Simulation summary

At the r2SCAN meta-GGA level, CeCoZn2 (No. 63) shows a volume of 17 A^3/atom. According to r2SCAN meta-GGA, ordered Hg0.2Cd0.8S (No. 119) has a volume of 26 A^3/atom. According to r2SCAN meta-GGA, RuB4 (No. 59) has a volume of 8 A^3/atom. According to r²SCAN+rVV10, BiSc2O2 (I4/mmm) has a volume of 17 A^3/atom. At the r2SCAN meta-GGA level, ZnBe2Se3 (No. 9) shows a volume of 19 A^3/atom. At the r2SCAN meta-GGA level, SrSmGa3O7 (No. 35) shows a volume of 14 A^3/atom. At the r²SCAN+D4 level, Y4BiTe3 (No. 166) shows a volume of 30 A^3/atom. At the r2SCAN meta-GGA level, Sc5Se6 (No. 12) shows a volume of 22 A^3/atom. According to r²SCAN+rVV10, SrAl2Si2O8 (C2/c) has a volume of 13 A^3/atom. According to r²SCAN+rVV10, MgPt2Sn2 (No. 59) has a volume of 20 A^3/atom. At the DFT (PBEsol) level, ScZr3N (No. 221) shows a volume of 18 A^3/atom. At the r²SCAN+U level, Cr2TiO5 (No. 63) shows a volume of 11 A^3/atom. At the HSE06+D3 level, ordered In0.75Al1.25O3 (No. 230) shows a volume of 10 A^3/atom. According to HSE06 hybrid DFT, Ga2GeS (No. 122) has a volume of 22 A^3/atom. According to r2SCAN meta-GGA, RhPdSn (No. 62) has a volume of 16 A^3/atom. According to r2SCAN meta-GGA, Ca3ZnO (No. 221) has a volume of 22 A^3/atom. According to r2SCAN meta-GGA, LaMg2Bi2 (No. 164) has a volume of 31 A^3/atom. According to optB86b-vdW, MgZn2N2 (No. 164) has a volume of 11 A^3/atom. At the HSE06+D3 level, Sb2Te2S (R-3m) shows a volume of 28 A^3/atom. According to r2SCAN meta-GGA, Ti8C3N4 (I4/mmm) has a volume of 10 A^3/atom. At the r2SCAN meta-GGA level, LiMn2Ni9 (No. 123) shows a volume of 11 A^3/atom. At the r2SCAN meta-GGA level, Sc10In3Te3 (No. 189) shows a volume of 23 A^3/atom. According to r2SCAN meta-GGA, Ti3CN2 (C2/m) has a volume of 10 A^3/atom. At the r²SCAN+rVV10 level, Hg2AsI2 (No. 14) (spin polarization neglected) shows a volume of 31 A^3/atom.